First-principles data

| Compound | Symmetry | Theory | Result |
|---|---|---|---|
| Ta4FeNiB4 | #128 | r²SCAN | energy above competing phases 42 meV/atom; states at Fermi level 0.36 per eV per atom |
| hexagonal FeInO3 | - | r2SCAN+U | energy above competing phases 12 meV/atom |
| Y2AgAu4In | R-3m | r²SCAN | energy above competing phases 30 meV/atom; states at Fermi level 0.45 per eV per atom |
| Sr2FeAs2 | #72 | r2SCAN+rVV10 | energy above competing phases 35 meV/atom |
| Cs2BiIO6 | Fm-3m | r2SCAN+rVV10 | energy above competing phases 83 meV/atom |
| FeTi2VO7 | #2 | r2SCAN+U | energy above competing phases 25 meV/atom |
| KBiF4 | #4 | r²SCAN | energy above competing phases 21 meV/atom |
| BiUTe | #139 | r2SCAN+rVV10 | energy above competing phases 19 meV/atom; states at Fermi level 0.42 per eV per atom |
| Mg3Au | #194 | r²SCAN | energy above competing phases 16 meV/atom; cohesive energy 2.56 eV/atom |
| LiPO3 | Pbcm | r2SCAN+D4 | energy above competing phases 35 meV/atom |
| (C3NSCl3)2(Cl2) | #2 | r2SCAN+D4 | energy above competing phases 180 meV/atom |
| SrLaNiO4 | #65 | r²SCAN | energy above competing phases -21 meV/atom |
| Cs3CoS3 | P63/m | r²SCAN | energy above competing phases 23 meV/atom |
| BaCa4S5 | #12 | r2SCANh | energy above competing phases 46 meV/atom |
| K2LaS4Cl | #122 | r²SCAN | energy above competing phases 53 meV/atom |
| CsLa2I5 | I4/mcm | r2SCAN+rVV10 | energy above competing phases 26 meV/atom |
| CoAlO3 | #155 | r2SCAN+U | energy above competing phases 37 meV/atom |
| LiBeN | #194 | PBE | energy above competing phases 37 meV/atom |
| Mo4PtB4 | P2221 | PBE | energy above competing phases 38 meV/atom |
| LaIrH6 | #205 | r²SCAN | energy above competing phases -86 meV/atom |
| Cu2HgS2 | C2 | r²SCAN | energy above competing phases 45 meV/atom |
| Ti2NbN2 | I4/mmm | r²SCAN | energy above competing phases 32 meV/atom |
| As2TeSe2 | #160 | r2SCAN+rVV10 | energy above competing phases 21 meV/atom |
| Ba2CrRuO6 | #166 | r²SCAN | energy above competing phases 12 meV/atom; cohesive energy 5.49 eV/atom |
| LiIn2SbO6 | P21 | r²SCAN | energy above competing phases 36 meV/atom |
| Mg(BF4)Br | C2/c | r²SCAN | energy above competing phases 26 meV/atom |
| CdTcI2Cl4 | P-1 | r2SCAN+rVV10 | energy above competing phases 72 meV/atom |
| NaMnF3 | #1 | r²SCAN | energy above competing phases 24 meV/atom |
| K3NCl6 | #12 | r²SCAN | energy above competing phases 9 meV/atom |
| Li6AsI3 | #186 | r2SCAN+D4 | energy above competing phases 40 meV/atom |
| RhPtCu2Zn4 | #139 | r²SCAN | energy above competing phases 51 meV/atom; states at Fermi level 0.28 per eV per atom |
| CoFeCrO4 | #74 | r2SCAN+U | energy above competing phases 15 meV/atom |